DFT results

At the r2SCAN level, BaCaAu4Sn2 (R-3m) shows a Sn 5p orbital occupancy per atom of 3.2 and a centroid of the occupied Sn 5p PDOS (EF = 0) of -2.95 eV.
At the r2SCAN+rVV10 level, C6H13Cl3CoN2 (P21) shows a N 2p orbital occupancy per atom of 2.9, a VBM-referenced center of mass of the occupied N 2p partial DOS of -6.40 eV, a H 1s orbital occupancy per atom of 0.6, a VBM-referenced center of mass of the occupied H 1s partial DOS of -6.02 eV, a Co 3d orbital occupancy per atom of 7.3 and a VBM-referenced center of mass of the occupied Co 3d partial DOS of -2.03 eV.